First-principles data

[transition-state theory on r2SCAN+rVV10] isolated Cu adatom on one Au layer pseudomorphic with Ru(0001) (remark: not checked against measurements; the added element's arrangement is assumed): hop frequency per pathway in the easiest direction at 25 °C = 5.7e+10 s⁻¹
[HSE06 + Boltzmann transport with a constant mean free path] divanadium hydride (space group I4₁/amd), r2SCAN structure (remark: not checked against measurements): transverse Lorentz-force magnetoresistance Δρ/ρ (mean over three axes, B × MFP = 100 T nm) = 1.8 %, transverse Lorentz-force magnetoresistance Δρ/ρ (mean over three axes, B × MFP = 1000 T nm) = 42 %, orbital LMR at B × MFP = 100 T nm (mean of three axes) = 0.91 %, orbital LMR at B × MFP = 1000 T nm (mean of three axes) = 15 %
[a collision-limit estimate on ωB97M(2)//PBE0-D3(BJ)] the gas-phase reaction [W(OEt)5]2 → 2 W(OEt)5 (remark: not checked against measurements; a ground state's spin is unsure): upper-bound log10 k(p→∞) at 200 °C, with k in s⁻¹ = 3.3, upper-bound log10 k(p→∞) at 300 °C, with k in s⁻¹ = 6.5, upper-bound log10 k(p→∞) at 400 °C, with k in s⁻¹ = 8.7
[TASK on r2SCAN+rVV10 geometries] 2H-MoSe2 (P63/mmc) with As on 6.25% of the Se sites (2.0×10²¹ cm⁻³), bulk layered crystal, periodic array of neutral dopants, at the undoped r2SCAN+rVV10 lattice, no spin-orbit coupling (remark: the same calculation in HSE06 missed its lab check; the sampled k-points may miss some valleys): optical mass m_opt with the acceptors replaced by host atoms and jellium at the same hole count = 1.03 m₀, unscreened plasma frequency ħω_p (undoped host, same hole density, compensating jellium) = 1.64 eV
[r2SCAN+rVV10] (0001)-oriented crystalline SiO₂ (α-quartz) with 9.7 geminal surface hydroxyls per nm², Cl atom (bonded to Ta; Cl-Ta 2.31 Å; one of 4 alike) of intact adsorbed TaCl5, coverage 0.70 per nm²: z − z(top heavy atom of the adsorbate-free surface) = 2.5 Å
[LAK on r2SCAN geometries] a-InGaZnO (In:Ga:Zn = 5:1:6), O atom (bonded to 2 In and 1 Ga; to 3 In and 1 Ga without the defect; 3.36 Å from the defect) at an O vacancy (charge +2; the missing O was bonded to 2 In and 2 Zn; nearest metals In at 2.2 Å, Zn at 2.2 Å, Zn at 2.2 Å, In at 2.3 Å and Zn at 3.6 Å) (remark: such values missed their lab check; a learned potential made the glass; includes a lasting rearrangement of the glass): C_Q(¹⁷O) = 2.65 MHz
[r2SCAN+rVV10] fluorinated wurtzite ZnO(10-10), with 11.9 F per nm², ligand transfer F* + SiCl4 → Cl* + SiFCl3, which hands Cl to a top Zn atom (originally bonded to 4 F and 1 O), 1.34 nm² cell (remark: the surface is metastable, as it has a lower form): length of the newly formed Cl-Zn bond in the product = 2.29 Å
[optB88-vdW//rev-vdW-DF2] CH₂C(O)O* → CH₂CO* + O* on Cu(111) (remark: the same calculation in rev-vdW-DF2 missed its lab check; the top lies below the separated reactants or products): forward barrier Ea,fwd, referenced to the adsorbed reactant = 0.86 eV
[rev-vdW-DF2] MoHCp adsorbed on Mo/N-terminated β-Mo2N(001): Bader net charge Q_ads = -0.26 e, ΔΦ (after minus before adsorption) at one adsorbate per 1.08 nm² = -0.37 eV, highest-frequency harmonic mode of the adsorbate = 3154 1/cm
[r²SCAN] wurtzite Al0.67Sc0.33N with B on 16.7% of the cation sites, (0001) film at -1% biaxial strain, one quasi-random Al24Sc16B8N48 cell, uniform polarization reversal through the layered hexagonal structure: Ps = ΔP/2 along the c axis = 108.8 μC/cm²
[RPBE//rev-vdW-DF2] reaction Ir(acac)(CO)* → Ir(acac)* + CO* on Al/Ir-terminated IrAl(110), acac: acetylacetonate (remark: the barrier may be far too high, as the path may not begin at the reactant's lowest pose; the top lies below the separated reactants or products): forward barrier Ea,fwd, referenced to the adsorbed reactant = -0.19 eV
[HSE06 (partly with r2SCAN force constants) + T-matrix and Boltzmann transport] zinc blende aluminium arsenide, Fe interstitial (Feᵢ), neutral, 2 unpaired electrons (remark: the same calculation in r2SCAN missed its lab check; leaves out scattering by the defect's spin or reorientation): defect density required to reduce the lattice thermal conductivity by 10% at 300 K = 8.3e+18 cm⁻³, defect density required to reduce the lattice thermal conductivity by 50% at 300 K = 1.1e+20 cm⁻³
[r2SCAN with semicore states] InGaZnO₄ (amorphous), O atom (bonded to 2 In, 1 Ga and 1 Zn at 1.91 to 2.44 Å), defect-free, quenched sample 7 (remark: such values missed their lab check; a learned potential made the glass): C_Q(¹⁷O) = -3.54 MHz
[a collision-limit estimate on PBE0-D3(BJ)] gas-phase reaction [CaMe2]2 → 2 CaMe2 (remark: not checked against measurements): upper-bound log10 k(p→∞) at 200 °C, with k in s⁻¹ = -5.0, upper-bound log10 k(p→∞) at 300 °C, with k in s⁻¹ = -0.9, upper-bound log10 k(p→∞) at 400 °C, with k in s⁻¹ = 1.9
[PBE0-D3(BJ)] gas-phase reaction Y(NEtMe)3 + H2O → Y(NEtMe)2(OH) + HNEtMe (remark: not checked against measurements): 298 K reaction enthalpy = -69.6 kJ/mol, entropy of reaction, ΔS_rxn (T = 298 K, P = 1 bar) = 54 J/(mol K)
[scalar-relativistic CCSD(T)] isolated Os⁰–Au⁰ atom pair, lowest electronic state found, head-on collision, by centre-of-mass energy (remark: not checked against measurements): turning-point distance for a collision energy of 300 eV = 1.018 Å
[r²SCAN] diamond-cubic germanium, F-H pair (Fᵢ–Hᵢ), at the measured lattice, charge 0 (remark: such values missed their lab check; one k-point can split like atoms by about 0.3 eV): initial-state Ge 2p core-level binding-energy shift relative to the perfect crystal, averaged over 3 atoms 5.8 Å from the defect center = -0.16 eV
[HSE06+D3(BJ)//r2SCAN+rVV10] a 6-atom Cu cluster on Si(110), with one H on each top Si atom, lowest form found, unreacted with the surface (remark: the same calculation in r2SCAN+rVV10 missed its lab check; a larger cell may hold a lower, longer shape; rests on an intact structure that is metastable against reacting with the surface): island binding energy per atom with respect to well-separated adatoms (> 0 if bound) = 0.84 eV, Eb/n relative to isolated gas-phase atoms (positive = bound) = 2.13 eV, fragmentation energy into adsorbed clusters of 4 and 2 atoms = 1.47 eV
[HSE06-D3//r2SCAN+rVV10] Ta(NtBu)(NEt2)3 adsorbed on hydroxylated monoclinic HfO2(-111), with 2.3 terminal OH and 2.3 bridging OH per nm², coverage 0.57 per nm², reacted: TaC16H40N4 (with H from the surface, on O) (remark: not checked against measurements; other products may be lower): reactive adsorption energy from the gas (negative if exothermic) = -2.04 eV
[B2GP-PLYP-D3(BJ)//ωB97X-D3(BJ)] the gas-phase dissociative ionization e⁻ + IrMeCl → IrMe⁺ + Cl + 2 e⁻ (remark: not checked against measurements; a ground state's spin is unsure): thermodynamic threshold (T = 0 K) = 11.63 eV
[r2SCAN+rVV10] atomic Br adsorbed on bare C54-TiSi2(001), coverage 0.64 per nm² (remark: the clean slab may have lower forms; the thin slab distorts; the surface is metastable, as it has a lower form; a bond of the surface opens): shortest bond length between an Br atom of the adsorbate and an Ti atom of the surface = 2.65 Å
[r2SCAN+rVV10//rev-vdW-DF2] adlayer of Me-amd on Al/Sc-terminated Al₃Sc(111), 2.03 nm² cell, Me-amd: N,N'-dimethylacetamidinate (remark: not checked against measurements; a forced packing, past saturation): E_f/adsorbate (mean) at 4.4 per nm², gas references CH₄, NH₃ and H₂ = 4.52 eV
[r2SCAN+rVV10] TaCl₅ on free-standing graphene, coverage 0.77 per nm², intact (remark: not checked against measurements): adsorption energy, defined as E(adsorbate/surface) − E(surface) − E(free adsorbate) = -0.48 eV
[a collision-limit estimate on ωB97M(2)//PBE0-D3(BJ)] the gas-phase reaction Ge(CF3)Cl3 → Ge(CF3)Cl2 + Cl (remark: not checked against measurements): upper-bound log10 k(p→∞) at 200 °C, with k in s⁻¹ = -24.8, upper-bound log10 k(p→∞) at 300 °C, with k in s⁻¹ = -17.4, upper-bound log10 k(p→∞) at 400 °C, with k in s⁻¹ = -12.2
[r2SCAN-D4/SMD//B3LYP-D4 with no outer waters] aqueous conversion of [Fe(C3H2O4)(H2O)4] (octahedral, quintet, ligand bound by 2 carboxyl O) to [Fe(C3H2O4)(H2O)3] (trigonal bipyramidal, quintet, ligand bound by 2 carboxyl O), balanced by liquid water; ligand, in any protonation state: malonate (remark: not checked against measurements): standard Gibbs free energy change at 25 °C = 7.3 kJ/mol
[RPBE] Ru3 cluster on Ir(111), lowest form found, unreacted with the surface (remark: the same calculation in r2SCAN+rVV10 missed its lab check; its magnetic state differs between methods): island binding energy per atom with respect to well-separated adatoms (> 0 if bound) = 0.47 eV, detachment energy of one atom to an isolated adatom = 0.85 eV, energy per atom above the bulk-metal reference = 1.20 eV, Eb/n relative to isolated gas-phase atoms (positive = bound) = 4.78 eV
[GGA-PBEsol] hydroxylated α-Al2O3(0001), with 15.3 bridging OH per nm², band of the O-H stretch of hydrogen-bonded OH bonded to two Al (one mode per cell) at the reacting site before the step O-H* + MoF6 → O-MoF5* + HF, 1.4 nm² cell (remark: not checked against measurements): infrared band strength per cell for out-of-plane polarisation = 0.3 km/mol
[transition-state theory on ωB97M-V//r2SCAN+rVV10] OH- and NH-terminated β-Si₃N₄(0001) (6.0 OH/nm², 6.0 NH/nm²), reaction O-H* + MoCp2H2 → O-MoH2(C5H5)* + CpH (MoCp2H2 = bis(cyclopentadienyl)dihydridomolybdenum), 1.50 nm² cell, gas at 10 Pa (remark: r2SCAN+rVV10 missed its lab check on sticking probabilities; the slab has a lower form): log₁₀ of the net reaction rate per surface site (s⁻¹) at 150 °C, side reactions ignored = -14.2, log₁₀ of the net reaction rate per surface site (s⁻¹) at 250 °C, side reactions ignored = -11.7, log₁₀ of the net reaction rate per surface site (s⁻¹) at 350 °C, side reactions ignored = -10.0, log₁₀ of the net reaction rate per surface site (s⁻¹) at 450 °C, side reactions ignored = -8.8
[RPBE] cobalt (0001) surface with a quarter of its top-layer atoms replaced by lead (remark: the added element's arrangement is assumed): work function φ = 3.8 eV
[ωB97M-V/SMD//B3LYP-D4 with no outer waters] aqueous [MoOF(OH)3]⁻, distorted square pyramidal, doublet: HOMO energy = -8.521 eV, ε_LUMO (orbital may be diffuse) = 0.604 eV, ΔE_solv (continuum model) = -264.5 kJ/mol, total dipole moment (COM origin) = 2.69 D
[ωB97M-V//ωB97X-D3(BJ)] the gas-phase dissociative ionization e⁻ + Ta(NEt)F3 → TaF3⁺ + NEt + 2 e⁻ (remark: not checked against measurements): thermodynamic threshold (T = 0 K) = 13.91 eV
[r2SCAN+rVV10] bridged organosilica glass (SiCOH) with 25% CH₂ and 75% O bridges (simulated as Si₃₂C₁₆O₄₈H₃₂), reaction Si-C + HF → Si-F + H-C of one molecule with one Si-C bond, at one 1.85 Å bond picked for a low transition state, with the attacked Si bonded to 2 O and 2 C, and the leaving C to 2 H and 2 Si at angles of 107°, 108° and 120° to the bond (remark: this method missed its lab check on reaction energies; the glass is a bond-switching model): reaction energy ΔE referenced to the isolated molecule and the bare glass, negative if favorable = -1.59 eV